Compound  Symmetry  Functional  Result
IrNi2Ag  R-3m, rhombohedral  DFT-PBEsol  elastic stiffness constant C13 125.1 GPa; elastic stiffness constant C33 348.7 GPa; elastic stiffness constant C44 71.10 GPa; Poisson's ratio (Voigt–Reuss–Hill average) 0.312; isotropic aggregate VP 5.065 km s⁻¹; polycrystalline transverse sound velocity 2.648 km s⁻¹
ScBrI2  Cm  HSE06+D3  average volume per atom 46.0 Å³ per atom